Tl2NiMnO6 (P21/c), transition: Curie by r2SCAN+U fit to orders → mean-field Curie temperature from energy mapping 201 K, Curie-Weiss temperature from energy mapping 183 K, magnon band width W_mag (fit to spin configurations) 99 meV, spin-wave stiffness D from energy mapping 74 meV Å²